Calculated properties

| compound | method | remark | result |
|---|---|---|---|
| R3m InSe(0001) on P213 RuSi(100) | r2SCAN+rVV10 | - | work of separation 0.78 J/m²; shortest distance across 2.47 Å; interface dipole -0.14 eV |
| TaN (10-11) (P-6m2)/MoO3 (100) (Pnma) | r2SCAN+rVV10 | this method failed a lab check: work of separation | work of separation 3.82 J/m² |